Computed values

Compound & Space group & Method & Remark & Formation energy per atom [eV/atom] \\
\hline
InGa2N2As & No. 44 & MS-B86bl & doubtful: it includes the strain energy of another functional's geometry & 0.04 \\
HfNb3In2 & No. 1 & DFT (PBEsol) & doubtful: it relaxed to a cell whose proportions differ from the given one's by over 8% & -0.04 \\
Mg3SnSTe3 & No. 8 & DFT (PBEsol) & - & -0.77 \\
CaIrPtSi2 & No. 129 & HSE06 hybrid DFT & doubtful: it includes the strain energy of another functional's geometry & -1.05 \\
K2Ni4TeSe3 & Amm2 & MS1 & doubtful: it includes the strain energy of another functional's geometry & -0.46 \\
Ga6Al2N7P & No. 156 & HSE06 hybrid DFT & - & -0.63 \\
Fe3CoSn4 & No. 229 & DFT (PBEsol) & not the ground state & 0.17 \\
PbF3 & No. 225 & DFT-LDA & doubtful: it includes the strain energy of another functional's geometry & -2.22 \\
orthorhombic RuB2 & - & MACE-MPA-0 (machine-learned potential) & - & -0.31 \\
NbMo3S4Se4 & No. 187 & vdW-DF2 & - & -0.77 \\
MgLa4Cu & P4/mmm & HSE06 hybrid DFT & - & -0.08 \\
fergusonite LuNbO4 & - & DFT (PBEsol) & - & -3.20 \\
Zr2IClBr4 & No. 38 & r2SCAN+D3(BJ) & - & -1.78 \\
SnZn3S4 & P-43m & DFT (PBEsol) & - & -0.55 \\
GeBiTe3 & No. 162 & PBEsol+D3 & - & -0.14 \\
NbV2Ga3F18 & No. 2 & WC & doubtful: it includes the strain energy of another functional's geometry & -2.68 \\